cerium bismuth neptunium oxide (CeBi₂NpO₈) (P1̄) by r2SCAN → electron effective mass m* along a direction tilted 3° from the reciprocal axis a* 3.8 m_e, electron effective mass at 3° from the b axis 9.4 m_e
RbMgPO4 (Pnma) by r2SCAN → m_e*[001] 0.51 m_e, effective mass of electrons along the crystallographic a axis 0.51 m_e, electron mass parallel to the b-axis 0.52 m_e
strontium lanthanum copper sulfide (SrLaCuS₃) (Cmcm) by r2SCAN → effective mass of electrons along the crystallographic a axis 0.46 m_e, electron mass parallel to the b-axis 1.1 m_e, m_e*[001] 1.1 m_e
MoN2F4 (P-1) by r2SCAN+U+rVV10 → electron effective mass m* along a direction tilted 5° from the reciprocal axis a* 30 m_e
strontium zirconium oxide (SrZrO₃) (P4mm) by r2SCAN → m_e* in the ab plane 0.45 m_e, m_e*[001] 2.7 m_e
Na₄(SeO₄)₂·3H₂O (Fdd2) by r2SCAN → effective mass of electrons along the crystallographic a axis 0.55 m_e, m_e*[001] 0.60 m_e, electron mass parallel to the b-axis 0.61 m_e
Hf3Ni4Bi2Sb2 (I-42m) by r2SCAN → m_e* in the ab plane 1.1 m_e, m_e*[001] 0.42 m_e
LaMnTeO₆ (C2/c) by r2SCAN+U → electron mass parallel to the b-axis 2.7 m_e, electron effective mass m* along a direction tilted 14° from the reciprocal axis a* 2.8 m_e, effective electron mass at 14° to the c direction 10 m_e
CuMg2GaS4 (I-42m) by r2SCAN → m_e* in the ab plane 0.25 m_e, m_e*[001] 0.28 m_e
yttrium gold telluride (YAuTe₂) (Ima2) by r2SCAN+rVV10 → effective mass of electrons along the crystallographic a axis 0.081 m_e, electron mass parallel to the b-axis 0.17 m_e, m_e*[001] 1.6 m_e
thallium samarium neptunium sulfide (Tl₂Sm₂NpS₆) (C2/m) by r2SCAN+rVV10 → effective mass of electrons along the crystallographic a axis 2.7 m_e, electron mass parallel to the b-axis 3.2 m_e, effective electron mass along c* 24 m_e
SbP₅O₁₅ (P2₁/m) by r2SCAN+rVV10 → effective mass of electrons along the crystallographic a axis 0.54 m_e, electron mass parallel to the b-axis 0.69 m_e, effective electron mass along c* 16 m_e
scandium tantalum sulfide (ScTaS₄) (C2/m) by r2SCAN+rVV10 → electron mass parallel to the b-axis 0.15 m_e, m_e* (30° from [101]) 0.85 m_e, m_e* (13° from [101̄]) 4.5 m_e
Li₂B₂S₅ (Cmcm) by r2SCAN → effective mass of electrons along the crystallographic a axis 2.3 m_e, m_e*[001] 2.5 m_e, electron mass parallel to the b-axis 6.2 m_e
C₁₅H₁₂N₂O₂ (P2₁) by r2SCAN+rVV10 → effective mass of electrons along the crystallographic a axis 6.0 m_e, electron mass parallel to the b-axis 23 m_e
rubidium cerium uranium selenide (Rb₂CeU₂Se₆) (C2/m) by r2SCAN+rVV10 → electron mass parallel to the b-axis 0.81 m_e, effective mass of electrons along the crystallographic a axis 1.8 m_e
Ca₃SiO₄Cl₂ (P2₁/c) by r2SCAN → electron effective mass m* along a direction tilted 14° from the reciprocal axis a* 0.49 m_e, electron mass parallel to the b-axis 0.60 m_e, effective electron mass at 14° to the c direction 0.63 m_e
K2LiCdBr5 (Cmc21) by r2SCAN+rVV10 → effective mass of electrons along the crystallographic a axis 0.36 m_e, electron mass parallel to the b-axis 0.44 m_e, m_e*[001] 0.52 m_e
cesium silver antimonide (Cs₅AgSb₂) (R3̄m) by r2SCAN+rVV10 → m_e* in the ab plane 0.66 m_e, m_e*[001] 0.41 m_e
francium titanium fluoride (Fr₃TiF₆) (Immm) by r2SCAN+U → m_e*[001] 0.93 m_e, electron mass parallel to the b-axis 0.94 m_e, effective mass of electrons along the crystallographic a axis 0.95 m_e
calcium bismuth selenide (CaBi₂Se₄) (R3̄m) by r2SCAN+rVV10 → m_e* in the ab plane 0.17 m_e, m_e*[001] 1.2 m_e
BiOAt (P4/nmm) by r2SCAN+rVV10 → m_e* in the ab plane 0.15 m_e, m_e*[001] 3.1 m_e
Cs3Mg2CdF9 (P-3m1) by r2SCAN → m_e* in the ab plane 0.66 m_e, m_e*[001] 0.75 m_e
francium scandium bromide (Fr₂ScBr₅) (P4/mmm) by r2SCAN+rVV10 → m_e* in the ab plane 15 m_e, m_e*[001] 1.3 m_e